Computed values

Calculations on monoclinic ordered Hf₀.₂₅Zr₀.₂₅Ti₀.₅O₂ [P2, no. 3] with DFT-HSE06 (remark: doubtful: it includes the strain energy of another functional's geometry) yield a ΔE_mix vs. P2/c ZrTiO₄ and P2/c HfTiO₄ of -0.003 meV per atom.